Calculated properties

gas-phase reaction InF3 + HBr → InBrF2 + HF / ωB97X-D3(BJ) / In-Br distance (new bond in the first product) 2.40 Å / In-Br Mayer bond order (new bond in the first product) 1.11 / Hirshfeld charge on the In in the first product 0.82 e / H-F distance (new bond in the second product) 0.93 Å / H-F Mayer bond order (new bond in the second product) 0.97